Simulation summary

DFT-r2SCAN gives a suspended (001)-oriented film, 1.11 nm in thickness, of orthorhombic NiSi in Pnma (16 atomic layers, both faces Si-terminated and cut 0.59 Å above the next Ni layer, with 5.9 F atoms/nm² adsorbed in an ordered layer on the top face) a z(F) − z(highest film atom) of 1.57 Å and a shortest F–Si adsorbate–substrate distance of 1.61 Å.